First-principles data

When the lead germanide PbGe (R-3m) is calculated with PBE, the theoretical VBM–CBM gap is 0.00 eV.
We ran B3LYP on O2 Pb4 Se1 Te1 (P2/m) (remark: doubtful: the k-points may have missed a band edge, or a crossing of bands) and found that its theoretical VBM–CBM gap is 0.42 eV.
Measurements on bulk CdTe (cubic, F-43m) find a band gap of 1.45 eV. We ran PBE on the (110) surface plane of cadmium telluride CdTe (film thickness 11.5 Å) and found that its theoretical VBM–CBM gap is 1.51 eV.
Experimentally, bulk ZnS (2H, P63mc) has a band gap of 3.91 eV (2 K, gap at Gamma). We ran PBE0@PBE on a (10-10)-oriented wurtzite ZnS surface (P6<sub>3</sub>mc) (film thickness 9.8 Å) and found that its theoretical VBM–CBM gap is 4.26 eV.
When Ge3 N8 Si3 (Pm) is calculated with HSE06@PBE, the theoretical VBM–CBM gap is 4.57 eV.
We ran PBEsol on the (110) surface of Pb3S2Se (I4/mmm) (6.0 Å film) and found that its theoretical VBM–CBM gap is 1.35 eV.
We ran WC on the (110) surface plane of silver tantalum sulfide AgTaS<sub>3</sub> (Cmcm) (film thickness 6.5 Å) and found that its theoretical VBM–CBM gap is 0.41 eV.
When bulk BN (h-BN, P63/mmc) is measured, the band gap is 5.97 eV (approximate). When a (11-20)-oriented wurtzite BN surface (film thickness 6.4 Å) is calculated with non-SCC DFTB+LJ (tight binding), the theoretical VBM–CBM gap is 4.47 eV.
When Si0.5Ge0.5 (alloy, amorphous) is measured, the optical gap is 1.45 eV (film, hydrogenated a-Si,Ge:H, about 50 at.% Ge, glow discharge, Tauc plot). When a (11-20)-oriented Ge1 Si1 surface (R-3m) (4.0 Å film with H-terminated surfaces) is calculated with PBE, the theoretical VBM–CBM gap is 2.07 eV.
We ran PBE+D3(BJ) on the lithium gallium chloride LiGaCl<sub>4</sub> (C2/m) and found that its theoretical VBM–CBM gap is 3.12 eV.
We ran r²SCAN on a (10-10)-oriented Fe2P-type Pt<sub>2</sub>Ge surface (P-62m) (film thickness 17.7 Å) and found that its theoretical VBM–CBM gap is 0.00 eV.
We ran PBE on the (11-20) surface plane of zinc tin nitride ZnSnN<sub>2</sub> (R3m) (film thickness 3.4 Å) and found that its theoretical VBM–CBM gap is 0.99 eV.